Calculated properties

According to r²SCAN on HSE06 geometries, Sc on Al's site next to Zr on Al's site in wurtzite AlN (P63mc) (charge 0, spin 1/2, about C1 symmetry, nucleus: Al with 4 N at 1.86 to 1.91 Å, 3.08 Å from the atom with the most spin) (remark: the isotropic part lacks core polarization) has an isotropic ²⁷Al hyperfine coupling a of -1.15 MHz and an axial ²⁷Al hyperfine coupling b (A∥ = a + 2b) of 4.12 MHz.